DFT results

[r2SCAN] tetragonal CuAu6In intermetallic (No. 123): permittivity at 633 nm (ε1) = -9.0, permittivity at 633 nm (ε2) = 3.9
[r2SCAN+U] monoclinic FO11V6 (No. 5): net magnetic moment = 0.4 μB per atom
[r2SCAN] orthorhombic Ba3Au4Ge4 (barium gold germanide) (No. 71): elastic constant (C11) = 106 GPa, elastic constant (C12) = 38.5 GPa, elastic constant (C13) = 44.3 GPa, elastic constant (C22) = 80.1 GPa, elastic constant (C23) = 48.3 GPa, elastic constant (C33) = 102 GPa
[r2SCAN+rVV10] monoclinic K2ScUTe4 (potassium scandium uranium telluride) (No. 10): band centre from the valence band top (filled shells, U 5f) = -0.30 eV, electrons per atom (filled shells, Te 5s) = 1.7, band centre from the valence band top (filled shells, Te 5s) = -11.36 eV, electrons per atom (filled shells, Te 5p) = 4.8, band centre from the valence band top (filled shells, Te 5p) = -2.96 eV